Calculated properties

Crystal & Symmetry & System & Theory & Remark & Result \\
\hline
the gas-phase ligand exchange Hf(N(CH3)2)3Cp + BH3 → HfH(N(CH3)2)2Cp + BH2N(CH3)2 & - & - & ωB97X-D3(BJ) & - & length of the reacting Hf–N bond in the first reactant 2.05 Å; Mayer bond order of the reacting Hf-N bond in the first reactant 1.04; Hirshfeld charge q_Hf in reactant 1 0.63 e; R_B–H (reacting bond in reactant 2) 1.20 Å; Mayer bond order in reactant 2 of the B–H bond involved in the reaction 0.98; Hirshfeld charge on B in the second reactant 0.18 e \\
V_As defect in the vicinity of the interface between HfO2 and the In-terminated (001) surface of InAs & - & 8.1 Å into the InAs from interface 1, the upper cation-terminated (001) face of InAs against HfO2, at a site bonded to 4 In & DFT (r2SCAN) & one site in one model; one charge is only metastable; the same calculation in HSE06 missed its lab check & thermodynamic charge-state transition energy (+3/+2) from the valence band top of InAs 0.07 eV; thermodynamic charge-state transition energy (+3/+1) from the valence band top of InAs -0.18 eV; thermodynamic charge-state transition energy (+2/+1) from the valence band top of InAs -0.43 eV; thermodynamic charge-state transition energy (+1/0) from the valence band top of InAs 0.49 eV; thermodynamic charge-state transition energy (+1/-1) from the valence band top of InAs 0.42 eV; thermodynamic charge-state transition energy (0/-1) from the valence band top of InAs 0.36 eV \\
bare Pt(111) & - & ordered monolayer of the amine C6H7N (R-NH2 → RNH2*, R = phenyl), 5 molecules per nm², 2 per cell & optB88-vdW on rev-vdW-DF2 geometries & this kind of calculation missed its lab check; such changes were mostly too negative; noisy by about 0.05 eV; not every molecule is bonded to the surface & work function shift ΔΦ on coating -2.09 eV \\
NiSi & Pnma, #62 & pair of off-center substitutional N atoms on Ni sites, MnP type structure, 96-site supercell & PBEsol on rescaled r2SCAN geometries & not checked against measurements; may include binding to the vacancy beside N; the two sharing one site, which wasn't tried, may be lower; the interaction reaches far, so further shells and periodic images may matter & binding energy (most stable structure identified, positive for attraction and negative for repulsion) 1.554 eV \\
one CH4 molecule on free-standing monolayer h-BN with a 13-atom hole (the three rings about one B) whose 9 rim atoms each carry one H & - & at the transition state for passing through & r2SCAN+rVV10 & within the noise & harmonic frequency of the guest's 12th highest mode (frozen sheet) 80 cm^-1; harmonic frequency of the guest's 13th highest mode (frozen sheet) 22 cm^-1; harmonic wavenumber of the guest with the sheet held still (14th highest mode, negative if imaginary) -36 cm-1 \\
clean TiN(100) & - & surface N atom (bonded to 5 Ti, and to Si of the adsorbate; 0.2 Å above the adsorbate-free surface's top heavy atom) beside the adsorbed product of the step SiH2(NHtBu)2 → SiH2(NHtBu)* + NHtBu*, coverage 0.86 per nm² & r2SCAN ΔSCF on r2SCAN+rVV10 geometries & its lab check passed, but had no case like this; the program warned about the relaxation's electronic state; the product may have lower forms & N 1s BE (vs. EF, one-point calibration to experiment) 397.79 eV; N 1s core-level shift with respect to the substrate line 0.57 eV; N 1s XPS shift due to initial-state effects, measured from the substrate's own peak 0.21 eV; final-state component of the N 1s CLS (referenced to the substrate line) 0.36 eV \\
amorphous hydrogenated silicon carbide (a-SiC:H) containing 42 at.% hydrogen (Si40C44H60 model) & - & reaction Si-CH3 + CH3OH → Si-OCH3 + CH4 of one molecule with one Si-CH3 bond, at one 1.86 Å bond picked as typical, with the attacked Si bonded to 4 C, and the leaving C to 3 H and 1 Si at angles of 107°, 113° and 114° to the bond & rev-vdW-DF2 on r2SCAN+rVV10 geometries & the same calculation in r2SCAN+rVV10 missed its lab check on reaction energies; the glass is a bond-switching model & net reaction energy (zero at infinitely separated molecule and glass, byproduct evolved as free gas, exothermic negative) -1.18 eV \\
Si(110) surface with each topmost Si atom bonded to one F atom & - & etch step (*Si)(*SiF)2SiF + H2O(g) → (*Si)(*SiF)2Si(OH) + HF(g) (H2O replacing F), 1.25 nm² cell & r2SCAN+rVV10 & - & length of the newly formed Si–O bond in the product 1.64 Å \\
unsaturated Ga bond with As_2O back-bonds near the interface of Al2O3 on cation-terminated In0.5Ga0.5As(001) & - & 0.5 Å into the In0.5Ga0.5As from interface 1, the upper cation-terminated (001) face of In0.5Ga0.5As against Al2O3, total charge 0, reaction: among the atoms of Ga-H + HCl, a step that breaks Cl-H and forms In-Cl, Al-O and H-H & HISS & one path at one site in one model; a more direct path may be much lower; the H2 is bound to the site; an end point may not be fully relaxed; the products have a lower arrangement; not checked against measurements & activation energy for the reverse reaction, Ea,r 0.14 eV \\
HfSiO4 & I4_1/amd, #141 & Pt in an interstitial position, in the lowest form on its migration path & hybrid DFT (HSE06) & not checked against measurements & relaxation volume in charge state 0 11.7 Å3 \\
C on N's site with added H near the interface of pseudomorphic Al0.25Ga0.75N on GaN(0001) & - & 4.2 Å into the GaN from interface 1, the Ga face, (0001), of GaN against Al0.25Ga0.75N & hybrid DFT (HSE06) & one site in one model; not checked against measurements & binding energy Eb referenced to an isolated H atom, positive for a bound state, with the defect charge unchanged at 0 3.37 eV; binding energy with respect to free atomic hydrogen (positive if favorable) for a Fermi level at the GaN valence band edge 3.21 eV; Eb vs. free H atom (EF = Ev + Eg/2 in GaN, > 0 if bound) 2.54 eV; H binding energy Eb (free-atom reference, positive if bound, EF at the GaN CBM) 0.94 eV \\
LiF(100) & - & reaction Li(DME)* + F* → Li vacancy + LiF(DME)(g) (DME = 1,2-dimethoxyethane) at a top Li atom (originally bonded to 5 F), 1.18 nm² cell & r2SCAN+rVV10 & not checked against measurements & energy cost of releasing the etch product from the surface into the gas phase 3.61 eV \\